* a bilayer of GaSe-type Ga2SSe (S-Ga-Ga-Se from the bottom) on GaS midway between AbbA BccB and AbbA CaaC stacking, sites lettered from the bottom, anions in capitals, strained to a common lattice: rev-vdW-DF2 (remark: not checked against measurements) out-of-plane potential difference (top minus bottom, in vacuum) 249.6 mV
* bilayer of HfSSe (S-Hf-Se from the bottom) in AbC AcB stacking, stacking written from the bottom layer up, anion sites capitalized: HSE06-D3(BJ) on r2SCAN+rVV10 geometries (remark: not checked against measurements) out-of-plane potential difference (top minus bottom, in vacuum) -46.6 mV
* 5-layer stack of InSe in AbbA CaaC AbbA BccB CaaC stacking, stacking written from the bottom layer up, anion sites capitalized: HSE06-D3(BJ) on r2SCAN+rVV10 geometries (remark: not checked against measurements) out-of-plane potential difference (top minus bottom, in vacuum) 1.6 mV, vertical 2D polarization (up is positive) 0.014 pC/m
* stack of α-In2Se3 (fourfold side up), α-In2Se3 (fourfold side down) and α-In2Se3 (fourfold side down) (bottom to top) in AcBbA CaAbC BcCaB stacking, stacking written from the bottom layer up, anion sites capitalized: LDA (remark: not checked against measurements; rough, as the gap is nearly or fully closed) out-of-plane potential difference (top minus bottom, in vacuum) -672.6 mV, vertical 2D polarization (up is positive) -5.955 pC/m
* SnS2 under ZrSSe (S-Zr-Se from the bottom), AbC BaC-stacked bilayer, stacking sequence read from the bottom up, capital letters denote anions, lattice-matched by strain: HSE06-D3(BJ) on r2SCAN+rVV10 geometries (remark: not checked against measurements) out-of-plane potential difference (top minus bottom, in vacuum) -32.2 mV
* bilayer of H-MoSeTe (Se-Mo-Te from the bottom) in AbA AbA stacking, stacking written from the bottom layer up, anion sites capitalized: rev-vdW-DF2 (remark: not checked against measurements) out-of-plane potential difference (top minus bottom, in vacuum) 1301.4 mV
* parallel CdI2-type ZnBr2-on-SnS2 bilayer, AbC AbC stacked, stacking sequence read from the bottom up, capital letters denote anions, lattice-matched by strain: rev-vdW-DF2 in Quantum ESPRESSO on VASP's geometries (remark: not checked against measurements) out-of-plane potential difference (top minus bottom, in vacuum) 140.6 mV
* antiparallel bilayer with CdCl2 over SnSe2 in the intermediate stacking half-way from AbC AcB to AbC BaC, stacking sequence read from the bottom up, capital letters denote anions, lattice-matched by strain: HSE06-D3(BJ) on r2SCAN+rVV10 geometries (remark: not checked against measurements) out-of-plane potential difference (top minus bottom, in vacuum) 57.5 mV